DFT results

Calculations on ordered Ga0.5Al0.5As0.5Sb0.5 (space group P3m1) (-3.6% biaxial strain in the (0001) plane, other dimensions held) with mBEEF yield a strain energy of 39.48 meV/atom and a ⟨σ∥⟩ (tension positive) of -6.697 GPa.